| formula | symmetry | case | functional | remark | result |
|---|---|---|---|---|---|
| SnMo6S8 | R-3 | r2SCAN structure | PBEsol | - | mean Fermi velocity 1.80 ×10⁵ m/s |
| C | Fd-3m | Ga on C's site, net spin 2 μB at charge +1 and 1 μB at charge 0 | r2SCAN | one charge would lose its carrier to a band | mass-weighted displacement ΔQ between the charge states (+1/0) 0.45 amu^½ Å; largest displacement of an atom between the charge states (+1/0) 0.04 Å |
| In$_{2}$S$_{3}$ monolayer in the α-In$_{2}$Se$_{3}$ structural family | - | at -1% biaxial strain, in a form with sixfold metals and the middle anion moved towards a lower metal, on the polar form's lattice | r2SCAN | not checked against measurements | energy relative to the polar form -8.83 meV per 5-atom cell |
| EtI adsorbed on α-cristobalite SiO2(101) with 4.9 single silanols per nm² | - | adsorbed as the whole molecule, 0.61 per square nanometre | rev-vdW-DF2//r2SCAN+rVV10 | the same calculation in r2SCAN+rVV10 missed its lab check | adsorption energy (negative if bound) -0.46 eV |
| TS2 (Si–O bond cleavage, SiO$_{2}$ model cluster Si(OH)$_{3}$-OSiH$_{3}$, aqueous HF + H$_{3}$O⁺ etchant) | - | 3 further explicit waters, etchant at 1 mol/L, its parts already together, associative path; at this point: H transfer | ωB97M-V/SMD//B3LYP-D4 | - | Si-O Wiberg bond order (bond to the leaving group) 0.45; intrinsic atomic orbital charge on the central Si 1.92 e; intrinsic atomic orbital charge on the leaving O -0.93 e |
| β-Si$_{3}$N$_{4}$ (0001) with surface densities of 6.0 nm⁻² for NH$_{2}$ and 6.0 nm⁻² for NH | - | Cl atom (in BClH2N; bonded to B) of the adsorbed product of the step N-BCl2* + NH3 → N-BCl(NH2)* + HCl (earlier: BCl3 binds at N-H and loses Cl as HCl), adsorbed at a surface density of 0.67 × 10¹⁴ per cm² | r2SCAN+rVV10 | the product may have lower forms | bond length Cl-B 1.82 Å; height above the adsorbate-free surface's top heavy atom 2.5 Å |
| a-SiOₓ (x = 1.75, Si$_{40}$O$_{70}$ model) | - | reaction Si-Si + H2O → Si-OH + H-Si of one molecule with one Si-Si bond, at one 2.32 Å bond picked for a low transition state and as typical, with the attacked Si bonded to 3 O and 1 Si, and the leaving Si to 3 O and 1 Si at angles of 103°, 111° and 119° to the bond, with the molecule beside it, before it reacts | r2SCAN+rVV10 | the glass is a bond-switching model | distance from the attacked Si to the leaving Si 2.30 Å; distance from the attacked Si to the molecule's O 2.80 Å; distance from the molecule's O to the transferred H 0.97 Å; distance from the leaving Si to the transferred H 2.85 Å |
| La-substituted wurtzite GaN (8.33% cation-site substitution) | - | (0001) film, +3% biaxial strain, one Ga$_{44}$La$_{4}$N$_{48}$ SQS, single-domain | r2SCAN+rVV10 | not checked against measurements | elastic constant C11 261 GPa; elastic constant C12 93 GPa; elastic constant C13 90 GPa; elastic constant C33 297 GPa; elastic constant C44 86 GPa |